First-principles data

(11-20)-oriented AlNb₄C₂P surface (space group #187), 7.9 Å film; DFT-LDA; mean density of states in a window of roughly ±0.2 eV centred on EF 0.702 states/eV per atom
monoclinic gallium(III) sulfide, cadmium substituting for gallium (site 2 of 2), 1 in 12; HSE06 hybrid DFT; computed energy of the lowest unoccupied state relative to the highest occupied state 0.000 eV